Sn<sub>4</sub>PbSe<sub>5</sub> [C2/m]; r2SCAN meta-GGA; shortest distance from Pb to its first shell of neighbours: 3.068 Å; longest distance from Pb to its first shell of neighbours: 3.072 Å
ordered Pb<sub>2</sub>ZnSe<sub>1.5</sub>Te<sub>1.5</sub> [C2/m]; r2SCAN meta-GGA; shortest distance from Pb to its first shell of neighbours: 2.989 Å; longest distance from Pb to its first shell of neighbours: 3.527 Å